Simulation summary

RPBE ΔSCF on r2SCAN+rVV10 geometries gives a C atom (bonded to 3 H and N; one of 6 alike) of intact adsorbed ZrCp(NMe2)3 on bare C54-TiSi2(001) (coverage 0.64 per nm²) (remark: not checked against measurements; the thin slab distorts; the surface is metastable, as it has a lower form; at best metastable, as a reacted form is lower) a C 1s XPS chemical shift vs. C bonded to 3 H and N in gas-phase CpZr[N(CH3)2]3 (adsorbate-free surface work function added) of -1.23 eV. r2SCAN with half a core hole gives an O atom (neighbours Ga at 1.81 Å (which has 4 O), Zn at 1.88 Å (4 O), In at 2.15 Å (5 O); 3.6 Å from the defect) at an O vacancy (charge 0; the missing O was bonded to 2 In and 1 Ga; nearest metals In at 1.7 Å, Ga at 1.8 Å, In at 2.6 Å, Zn at 3.7 Å and Ga at 3.8 Å) in a-In–Ga–Zn–O with cation ratio In:Ga:Zn = 10:1:1 (remark: such values missed their lab check; a learned potential made the glass) a change in oxygen K-edge X-ray absorption onset energy from that of the same atom without the defect of 0.32 eV and an O K-edge XAS centroid shift vs. the same atom in the defect-free structure of 0.20 eV. rev-vdW-DF2 predicts that a single Nb adatom on α-cristobalite SiO2(101) with 2.4 OSiMe3 and 2.4 OH per nm² (unreacted with the surface) (remark: the same calculation in r2SCAN+rVV10 missed its lab check; an atom lies within the surface; rests on an intact structure that is metastable against reacting with the surface; the program warned about an electronic state) has a binding energy relative to the free atom (positive = bound) of 1.00 eV. RPBE gives the Σ19 (331)[1-10] symmetric tilt grain boundary in fcc Ir (pulled along its normal at 0 K with the lateral lattice held, 28-site bicrystal 2.7 Å across at its narrowest with boundaries 13 Å apart, 450 eV cutoff, strain counted from the clean bicrystal's length, tension positive) (remark: not fully relaxed) a normal stress at 13.5% elongation of 15.9 GPa and a normal stress at 15% elongation of 18.1 GPa.